Sr5Sb2OS [P4/mmm, No. 123] / r²SCAN+rVV10 / basal-plane hole effective mass: 0.24 m0 / hole mass parallel to the c-axis: 2.9 m0
AgLi2I3 [Cc, No. 9] / r²SCAN+rVV10 / hole effective mass m_h* normal to the (001) plane: 0.70 m0 / a-axis hole mass m_h,a: 3.1 m0 / b-axis hole effective mass: 9.0 m0